First-principles data

1. Hg2Mg4Se3Te3 (space group P3m1): PET-MAD-S 1.6 (machine-learned potential) VRH shear modulus G 13.99 GPa, Hill Young's modulus E_H 37.74 GPa, elastic tensor component C11 61.54 GPa, elastic tensor component C12 34.28 GPa, elastic tensor component C13 28.63 GPa, elastic tensor component C33 69.05 GPa
2. Sc6InN7 (space group R-3m), (0001)-plane biaxial strain: -2%: DFT-PBEsol mean atomic volume 11.0 Å^3/atom
3. V2GeO5 (space group Cmc21): PBE+U largest atomic spin magnetic moment 1.890 μB
4. VW2MoSi8 (space group P2/m), (010)-plane biaxial strain: -2%: PET-MAD-S 1.6 (machine-learned potential) mean atomic volume 12.6 Å^3/atom